Computed values

At the LAK on r2SCAN geometries level, a Zn atom (bonded to 3 O; 2.37 Å from the defect) at an O vacancy (charge +2; the missing O was bonded to 1 In and 3 Zn; nearest metals In at 2.2 Å, Zn at 2.3 Å, Zn at 2.4 Å, Zn at 2.5 Å and Ga at 3.6 Å) in a-InGaZnO4 at a low density of 5.24 g/cm³ (remark: such values missed their lab check; a learned potential made the glass; includes a lasting rearrangement of the glass) shows a quadrupole coupling C_Q of ⁶⁷Zn of 53.8 MHz.